Simulation summary

Task: estimate the r2SCAN+rVV10 result for tin-site zinc in L12 Pd3Sn (Pm-3m) (1 of 8 replaced) (remark: doubtful).
Answer: energy of substitution 0.89 eV

Task: estimate the LDA result for sulfur-site chlorine (site 3 of 3) in monoclinic Mg2Pb2S3Se (Pm) (1 of 12 replaced).
Answer: energy of substitution 0.17 eV